decomposition of the NH adsorbate to H and N adatoms on molybdenum (321)
functional: harmonic transition-state theory on RPBE//rev-vdW-DF2
log10 k$_{fwd}$ (s⁻¹) at 200 °C: 3.6
log10 k$_{fwd}$ (s⁻¹) at 300 °C: 5.2
log10 k$_{fwd}$ (s⁻¹) at 400 °C: 6.4
log10 of the reverse rate constant in s⁻¹ at 300 °C, per site at unit coverages: 1.8